Computed values

At the PBEsol (partly with r²SCAN force constants) + T-matrix and Boltzmann transport level, a Re substitutional on Al (ReAl) in wurtzite aluminium nitride (charge +2, 2 unpaired electrons, no free-carrier scattering, 1e20 defects/cm³) (remark: the same calculation in r2SCAN missed its lab check on dopants that give free carriers; leaves out scattering by the defect's spin or reorientation) shows a mean rate of pure mass-difference scattering of phonons by defects at 2 THz of 9.5 ns⁻¹, a mean rate of pure mass-difference scattering of phonons by defects at 3 THz of 210 ns⁻¹, a mean rate of pure mass-difference scattering of phonons by defects at 4 THz of 410 ns⁻¹, a mean rate of pure mass-difference scattering of phonons by defects at 6 THz of 72 ns⁻¹, a mean rate of pure mass-difference scattering of phonons by defects at 8 THz of 65 ns⁻¹ and a mean rate of pure mass-difference scattering of phonons by defects at 12 THz of 72 ns⁻¹. According to r²SCAN + T-matrix and Boltzmann transport, a Zn substitutional on Al (ZnAl) in zinc-blende aluminium antimonide (charge -1, no free-carrier scattering, 1e20 defects/cm³) (remark: this method missed its lab check on dopants that give free carriers) has a mean rate of pure mass-difference scattering of phonons by defects at 0.5 THz of 0.0070 ns⁻¹, a mean rate of pure mass-difference scattering of phonons by defects at 1 THz of 0.16 ns⁻¹, a mean rate of pure mass-difference scattering of phonons by defects at 1.5 THz of 2.2 ns⁻¹, a mean rate of pure mass-difference scattering of phonons by defects at 2 THz of 8.7 ns⁻¹ and a mean rate of pure mass-difference scattering of phonons by defects at 3 THz of 5.4 ns⁻¹. According to PBEsol (partly with r²SCAN force constants) + T-matrix and Boltzmann transport, a Mo substitutional (MoC) in diamond (carbon) (charge +1, 1 unpaired electron, no free-carrier scattering, 1e20 defects/cm³) (remark: the same calculation in r2SCAN missed its lab check on dopants that give free carriers; leaves out scattering by the defect's spin or reorientation; rough, as its electronic state depends on the k-points; sensitive to a small gap between the defect's levels) has a mean rate of pure mass-difference scattering of phonons by defects at 4 THz of 3.6 ns⁻¹, a mean rate of pure mass-difference scattering of phonons by defects at 6 THz of 45 ns⁻¹, a mean rate of pure mass-difference scattering of phonons by defects at 8 THz of 660 ns⁻¹, a mean rate of pure mass-difference scattering of phonons by defects at 12 THz of 130 ns⁻¹, a mean rate of pure mass-difference scattering of phonons by defects at 16 THz of 63 ns⁻¹ and a mean rate of pure mass-difference scattering of phonons by defects at 24 THz of 79 ns⁻¹. According to PBEsol (partly with r²SCAN force constants) + T-matrix and Boltzmann transport, a Si substitutional on Ga (SiGa) in alpha-gallium mononitride (charge +1, no free-carrier scattering, 1e20 defects/cm³) (remark: the same calculation in r2SCAN missed its lab check on dopants that give free carriers) has a mean rate of pure mass-difference scattering of phonons by defects at 1 THz of 0.017 ns⁻¹, a mean rate of pure mass-difference scattering of phonons by defects at 1.5 THz of 0.084 ns⁻¹, a mean rate of pure mass-difference scattering of phonons by defects at 2 THz of 0.26 ns⁻¹, a mean rate of pure mass-difference scattering of phonons by defects at 3 THz of 1.3 ns⁻¹, a mean rate of pure mass-difference scattering of phonons by defects at 4 THz of 5.1 ns⁻¹ and a mean rate of pure mass-difference scattering of phonons by defects at 6 THz of 37 ns⁻¹. According to HSE06 (partly with r²SCAN force constants) + T-matrix and Boltzmann transport, a Be substitutional on Ga (BeGa) in cubic gallium monoarsenide (charge -1, no free-carrier scattering, 1e20 defects/cm³) (remark: the same calculation in r2SCAN missed its lab check on dopants that give free carriers) has a mean rate of pure mass-difference scattering of phonons by defects at 0.5 THz of 0.0077 ns⁻¹, a mean rate of pure mass-difference scattering of phonons by defects at 1 THz of 0.13 ns⁻¹, a mean rate of pure mass-difference scattering of phonons by defects at 1.5 THz of 0.80 ns⁻¹, a mean rate of pure mass-difference scattering of phonons by defects at 2 THz of 4.3 ns⁻¹, a mean rate of pure mass-difference scattering of phonons by defects at 3 THz of 37 ns⁻¹ and a mean rate of pure mass-difference scattering of phonons by defects at 4 THz of 17 ns⁻¹. According to HSE06 (partly with r²SCAN force constants) + T-matrix and Boltzmann transport, Ir on Si's site in diamond cubic Si (Fd-3m) (charge +1, no free-carrier scattering, 1e20 defects/cm³) (remark: the same calculation in r2SCAN missed its lab check on dopants that give free carriers; from a small supercell, whose images affect the defect strongly) has a mean rate of pure mass-difference scattering of phonons by defects at 1 THz of 1.2 ns⁻¹, a mean rate of pure mass-difference scattering of phonons by defects at 1.5 THz of 11 ns⁻¹, a mean rate of pure mass-difference scattering of phonons by defects at 2 THz of 120 ns⁻¹, a mean rate of pure mass-difference scattering of phonons by defects at 3 THz of 160 ns⁻¹, a mean rate of pure mass-difference scattering of phonons by defects at 4 THz of 76 ns⁻¹ and a mean rate of pure mass-difference scattering of phonons by defects at 6 THz of 73 ns⁻¹. At the PBEsol (partly with r²SCAN force constants) + T-matrix and Boltzmann transport level, Ni on Si's site in 3C-SiC (F-43m) (charge -1, 3 unpaired electrons, no free-carrier scattering, 1e20 defects/cm³) (remark: the same calculation in r2SCAN missed its lab check on dopants that give free carriers; leaves out scattering by the defect's spin or reorientation; from a small supercell, whose images affect the defect strongly) shows a mean rate of pure mass-difference scattering of phonons by defects at 2 THz of 0.099 ns⁻¹, a mean rate of pure mass-difference scattering of phonons by defects at 3 THz of 0.62 ns⁻¹, a mean rate of pure mass-difference scattering of phonons by defects at 4 THz of 2.7 ns⁻¹, a mean rate of pure mass-difference scattering of phonons by defects at 6 THz of 41 ns⁻¹, a mean rate of pure mass-difference scattering of phonons by defects at 8 THz of 89 ns⁻¹ and a mean rate of pure mass-difference scattering of phonons by defects at 12 THz of 40 ns⁻¹. According to r²SCAN + T-matrix and Boltzmann transport, a W substitutional on B (WB) in zinc-blende boron nitride (neutral, 1 unpaired electron, 1e20 defects/cm³) (remark: this method missed its lab check; leaves out scattering by the defect's spin or reorientation; the force constants are rough) has a mean rate of pure mass-difference scattering of phonons by defects at 3 THz of 9.4 ns⁻¹, a mean rate of pure mass-difference scattering of phonons by defects at 4 THz of 83 ns⁻¹, a mean rate of pure mass-difference scattering of phonons by defects at 6 THz of 550 ns⁻¹, a mean rate of pure mass-difference scattering of phonons by defects at 8 THz of 110 ns⁻¹, a mean rate of pure mass-difference scattering of phonons by defects at 12 THz of 54 ns⁻¹ and a mean rate of pure mass-difference scattering of phonons by defects at 16 THz of 54 ns⁻¹. According to HSE06 (partly with r²SCAN force constants) + T-matrix and Boltzmann transport, a S substitutional on O (SO) in baddeleyite-type hafnium dioxide (threefold O site, neutral, S relaxed off the site, 1e20 defects/cm³) (remark: the same calculation in r2SCAN missed its lab check; the host's anharmonic force constants fit less well than usual) has a mean rate of pure mass-difference scattering of phonons by defects at 1.5 THz of 0.010 ns⁻¹, a mean rate of pure mass-difference scattering of phonons by defects at 2 THz of 0.032 ns⁻¹, a mean rate of pure mass-difference scattering of phonons by defects at 3 THz of 0.23 ns⁻¹, a mean rate of pure mass-difference scattering of phonons by defects at 4 THz of 2.3 ns⁻¹, a mean rate of pure mass-difference scattering of phonons by defects at 6 THz of 16 ns⁻¹ and a mean rate of pure mass-difference scattering of phonons by defects at 8 THz of 26 ns⁻¹. At the HSE06 (partly with r²SCAN force constants) + T-matrix and Boltzmann transport level, a Hf substitutional on Si (HfSi) in beta-trisilicon tetranitride (P63/m, no. 176) (neutral, 1e20 defects/cm³) (remark: the same calculation in r2SCAN missed its lab check; this method makes the pure crystal's conductivity far too high) shows a mean rate of pure mass-difference scattering of phonons by defects at 2 THz of 5.9 ns⁻¹, a mean rate of pure mass-difference scattering of phonons by defects at 3 THz of 79 ns⁻¹, a mean rate of pure mass-difference scattering of phonons by defects at 4 THz of 350 ns⁻¹, a mean rate of pure mass-difference scattering of phonons by defects at 6 THz of 150 ns⁻¹, a mean rate of pure mass-difference scattering of phonons by defects at 8 THz of 84 ns⁻¹ and a mean rate of pure mass-difference scattering of phonons by defects at 12 THz of 71 ns⁻¹. At the HSE06 (partly with r²SCAN force constants) + T-matrix and Boltzmann transport level, Gd on Mg's site in MgO (Fm-3m) (charge +1, no free-carrier scattering, 1e20 defects/cm³) (remark: the same calculation in r2SCAN missed its lab check on dopants that give free carriers) shows a mean rate of pure mass-difference scattering of phonons by defects at 2 THz of 5.7 ns⁻¹, a mean rate of pure mass-difference scattering of phonons by defects at 3 THz of 150 ns⁻¹, a mean rate of pure mass-difference scattering of phonons by defects at 4 THz of 340 ns⁻¹, a mean rate of pure mass-difference scattering of phonons by defects at 6 THz of 53 ns⁻¹, a mean rate of pure mass-difference scattering of phonons by defects at 8 THz of 27 ns⁻¹ and a mean rate of pure mass-difference scattering of phonons by defects at 12 THz of 22 ns⁻¹. According to HSE06 (partly with r²SCAN force constants) + T-matrix and Boltzmann transport, an Er substitutional on Zn (ErZn) in IGZO (R3m, no. 160) (ordered model, charge +1, no free-carrier scattering, 1e20 defects/cm³) (remark: the same calculation in r2SCAN missed its lab check on dopants that give free carriers; the real, disordered material conducts heat much less well) has a mean rate of pure mass-difference scattering of phonons by defects at 0.5 THz of 0.012 ns⁻¹, a mean rate of pure mass-difference scattering of phonons by defects at 1 THz of 0.24 ns⁻¹, a mean rate of pure mass-difference scattering of phonons by defects at 1.5 THz of 1.9 ns⁻¹, a mean rate of pure mass-difference scattering of phonons by defects at 2 THz of 16 ns⁻¹, a mean rate of pure mass-difference scattering of phonons by defects at 3 THz of 40 ns⁻¹ and a mean rate of pure mass-difference scattering of phonons by defects at 4 THz of 46 ns⁻¹. According to r²SCAN + T-matrix and Boltzmann transport, an As substitutional on P (AsP) in zinc-blende gallium monophosphide (neutral, 1e20 defects/cm³) (remark: this method missed its lab check) has a mean rate of pure mass-difference scattering of phonons by defects at 0.5 THz of 0.0037 ns⁻¹, a mean rate of pure mass-difference scattering of phonons by defects at 1 THz of 0.067 ns⁻¹, a mean rate of pure mass-difference scattering of phonons by defects at 1.5 THz of 0.45 ns⁻¹, a mean rate of pure mass-difference scattering of phonons by defects at 2 THz of 2.3 ns⁻¹ and a mean rate of pure mass-difference scattering of phonons by defects at 3 THz of 15 ns⁻¹. At the HSE06 (partly with r²SCAN force constants) + T-matrix and Boltzmann transport level, a Ca substitutional on In (CaIn) in cubic indium monoarsenide (F-43m, no. 216) (charge -1, no free-carrier scattering, 1e20 defects/cm³) (remark: the same calculation in r2SCAN missed its lab check on dopants that give free carriers) shows a mean rate of pure mass-difference scattering of phonons by defects at 0.5 THz of 0.023 ns⁻¹, a mean rate of pure mass-difference scattering of phonons by defects at 1 THz of 0.48 ns⁻¹, a mean rate of pure mass-difference scattering of phonons by defects at 1.5 THz of 4.9 ns⁻¹ and a mean rate of pure mass-difference scattering of phonons by defects at 2 THz of 31 ns⁻¹. According to r²SCAN + T-matrix and Boltzmann transport, a P substitutional on O (PO) in rutile tin(IV) oxide (P42/mnm, no. 136) (charge +5, P relaxed off the site, like an interstitial beside a vacancy, no free-carrier scattering, 1e20 defects/cm³) (remark: this method missed its lab check on dopants that give free carriers; its structure depends on the supercell's size) has a mean rate of pure mass-difference scattering of phonons by defects at 1.5 THz of 0.012 ns⁻¹, a mean rate of pure mass-difference scattering of phonons by defects at 2 THz of 0.037 ns⁻¹, a mean rate of pure mass-difference scattering of phonons by defects at 3 THz of 0.19 ns⁻¹, a mean rate of pure mass-difference scattering of phonons by defects at 4 THz of 1.7 ns⁻¹, a mean rate of pure mass-difference scattering of phonons by defects at 6 THz of 22 ns⁻¹ and a mean rate of pure mass-difference scattering of phonons by defects at 8 THz of 9.8 ns⁻¹. According to r²SCAN + T-matrix and Boltzmann transport, Co on Al's site in alpha-Al2O3 (R-3c) (charge -1, 3 unpaired electrons, no free-carrier scattering, 1e20 defects/cm³) (remark: this method missed its lab check on dopants that give free carriers; leaves out scattering by the defect's spin or reorientation) has a mean rate of pure mass-difference scattering of phonons by defects at 2 THz of 0.11 ns⁻¹, a mean rate of pure mass-difference scattering of phonons by defects at 3 THz of 0.69 ns⁻¹, a mean rate of pure mass-difference scattering of phonons by defects at 4 THz of 3.1 ns⁻¹, a mean rate of pure mass-difference scattering of phonons by defects at 6 THz of 54 ns⁻¹, a mean rate of pure mass-difference scattering of phonons by defects at 8 THz of 78 ns⁻¹ and a mean rate of pure mass-difference scattering of phonons by defects at 12 THz of 35 ns⁻¹.